crystal & space group & system & functional & remark & result \\
\hline
fluorine-passivated Si(100)-2×1 surface with a single F on every dimer atom & - & C atom (in C2H6N; bonded to 3 H and N; one of 2 alike) of reacted Ta(NMe2)5 (split into C8H24FN4Ta (with F from the slab, with no bond to the surface) and C2H6N (on Si)), coverage 0.85 per nm² & HSE06 ΔSCF on r2SCAN+rVV10 geometries & not checked against measurements; other products may be lower & carbon 1s core-level binding-energy shift relative to C bonded to 3 H and N in gaseous Ta[N(CH3)2]5 0.52 eV \\
m-ZrO$_{2}$($\bar{1}$11) fluorinated to 18.0 F per nm² & - & ligand transfer F* + In(CH3)3 → CH3* + InF(CH3)2, which hands CH3 to a top Zr atom (originally bonded to 5 F and 3 O), 1.33 nm² cell & HSE06-D3(BJ)//r2SCAN+rVV10 & not checked against measurements; the starting site has a lower form; the surface is metastable, as it has a lower form & energy of the deepest well located, relative to the separated reactants -1.58 eV; ΔE$_{rxn}$ from the most strongly bound state found to the separated products 2.54 eV \\
baddeleyite-type hafnia & - & interstitial Cu complexed with substitutional Sc on the Hf site, net spin 1 μB at charge +1 and 0 μB at charge 0 & HSE06 & such values missed their lab check & E(q = +1, R$_{eq}$ of q = 0) − E(q = +1, R$_{eq}$ of q = +1) 1.68 eV; Huang-Rhys parameter for charge state +1, from the relaxed geometry of charge state 0 65; effective phonon energy ħΩ in charge state +1, along the +1/0 configuration coordinate 23 meV; E(q = 0, R$_{eq}$ of q = +1) − E(q = 0, R$_{eq}$ of q = 0) 1.40 eV; Huang-Rhys parameter for charge state 0, from the relaxed geometry of charge state +1 61; effective phonon energy ħΩ in charge state 0, along the +1/0 configuration coordinate 19 meV \\
aqueous cleavage of the Sn-O bond of Sn(OH)3-OIn(OH)2(H2O) (a cluster model of an oxide of In, Ga, Zn or Sn, such as IGZO or ITO) by HF with H3O⁺ & - & 3 further explicit waters, etchant at 1 mol/L, its parts already together, a path on which the metal first binds the new group & ωB97M-V/SMD//B3LYP-D4 & this method missed its lab check; the metal has fewer neighbors than in many solids, so may react far more easily than its film; the metal may hold too few waters; ωB97M-V's barriers on metals are below measured ones; forms with a further bridge, which can be much lower, were left out & log10 of the Eyring rate constant per bond (s⁻¹) at 25 °C and 1 M preassociated etchant 3.9 \\
SiO$_{2}$ (nitrided) on SiC (4H polytype, (11$\bar{2}$0) plane) & - & Si atom (bonded to 3 O at 1.60 to 1.66 Å and 1 C at 1.91 Å; 4.6 Å from the defect's centre; 0.8 Å into the amorphous SiO2 from the interface) at interstitial H (charge +1; at the interface) in a stack & HSE06 ΔSCF & atoms' shifts narrowly missed their lab check; one small model of the interface; the frozen core made Si's shifts 12% too large in test molecules; includes this model's interface dipole & ΔBE(Si 2p) vs. the interior average of defect-free 4H-SiC 2.42 eV \\
perovskite BaTiO$_{3}$ with 1 Bi_Ba and 1 Li_Ba substitutions in 8 formula units & - & lowest arrangement found, stress-free, space group P4mm, pseudocubic axes a ≤ b ≤ c & PBEsol on r2SCAN+rVV10 geometries & not checked against measurements & ⟨Z*$_{aa}$⟩ of O -3.11 e; mean Born effective charge Z*$_{bb}$ of O -3.11 e; avg. O Born effective charge (BEC, cc component) -2.60 e \\
interstitial Zn in amorphous Zr$_{41}$Si$_{11}$N$_{48}$ & - & relaxed from the largest voids, mean over sites & PBEsol on r2SCAN geometries & the same calculation in r2SCAN missed its lab check; a learned potential made the glass; the glass settled further at some sites; single hops understate the barrier to diffusion & single-hop diffusion barrier, easiest hop 0.87 eV; solution energy at the easiest hop's saddle against bulk Zn 1.29 eV \\
rhombohedral BaTiO3 & R3m & In on Ti's site & DD-RSH-CAM & a further charge may be stable; this method missed its lab check & maximum stable charge state 1 e; lower end of the stable charge-state range -1 e \\
cubic boron nitride & - & interstitial Mn & r2SCAN with HSE06 band edges & a lower state may be missing; an unsure finite-size correction; such peaks were too low in GaN & peak emission energy E$_{em}$ for electron capture at charge +2 (if radiative) 3.94 eV \\
the aqueous oxidation of the Si-Si bond of SiH2F-SiH3 (a cluster model of silicon) by H2O2 with F⁻ & - & 3 further explicit waters, etchant at 1 mol/L, its parts already together, multistep oxidation & ωB97M-V/SMD//B3LYP-D4 & this method missed its lab check & ΔG‡(25 °C, largest rise from reactants or any earlier minimum, incl. off-path) 60.1 kJ mol⁻¹; log10 of the Eyring rate constant per bond (s⁻¹) at 25 °C and 1 M preassociated etchant 2.3 \\
ordered Hf$_{0.5}$Zr$_{0.5}$O$_{2}$ & Pc & substitutional C on the O site complexed with substitutional C on the O site, polar orthorhombic phase, Hf and Zr in alternate (001) planes, charge +4, at a 4-fold site of O, C1 symmetry, local vibrational mode: the highest of 4, shared by the defect's C and C & PBEsol at r2SCAN's lattice & its lab check passed, but had no case like this; the structure may be metastable in r2SCAN & wave number within the harmonic approximation 1470 cm-1 \\
H loss from adsorbed HCOOH to give COOH* and H* on Ru(0001) after preadsorption of 1.9 C5H5 per nm² & - & 1.59 nm² cell & harmonic transition-state theory on RPBE//rev-vdW-DF2 & any barrier to entering the layer is left out & base-10 logarithm of the reaction probability per incident gas molecule at 300 °C, if not blocked by the layer -9.1 \\
bixbyite In2O3 & Ia-3 & interstitial N, net spin 2 μB at charge +1 and 1 μB at charge 0 & r2SCAN & - & configuration-coordinate difference ΔQ between the q = +1 and q = 0 equilibrium geometries 2.42 amu^½ Å; max. atomic displacement, +1/0 0.11 angstrom \\
ordered Sc$_{0.125}$Al$_{0.875}$N & Cm & substitutional Li on the Sc site, an ordered alloy & HSE06 & - & d$_{NN}$(Li–N) at q = +3 1.82 angstrom; Li dopant offset from the lattice site at q = +3 0.64 angstrom; d$_{NN}$(Li–N) at q = +1 1.89 angstrom; Li dopant offset from the lattice site at q = +1 0.03 angstrom; d$_{NN}$(Li–N) at q = 0 1.90 angstrom; Li dopant offset from the lattice site at q = 0 0.10 angstrom \\
the transition state of the gas-phase protolysis Ru(OH)2F3 + H2O → Ru(OH)3F2 + HF & - & doublet path & ωB97X-D3(BJ) & - & interatomic distance R(Ru-F) of the cleaving bond 2.12 angstrom; Mayer bond index of the breaking Ru···F bond 0.44; interatomic distance R(H-O) of the cleaving bond 1.19 angstrom; Mayer bond index of the breaking H···O bond 0.51; bond-forming Ru···O distance 2.00 angstrom; Mayer bond order of the forming Ru-O bond 0.70 \\
the gas-phase abstraction Co(acac)2 + Cl → Co(CH3C(O)CHC(CH2)O)(acac) + HCl & - & acac: acetylacetonate & ωB97M-V//ωB97X-D3(BJ) & this method missed its lab check on transition metals' reaction enthalpies & enthalpy change from reactants to products at 298 K -37.2 kJ mol⁻¹; reaction Gibbs free energy (T = 100 °C, p = 1 bar) -46.9 kJ mol⁻¹; reaction Gibbs free energy (T = 200 °C, p = 1 bar) -50.0 kJ mol⁻¹; reaction Gibbs free energy (T = 300 °C, p = 1 bar) -53.2 kJ mol⁻¹; reaction Gibbs free energy (T = 400 °C, p = 1 bar) -56.4 kJ mol⁻¹ \\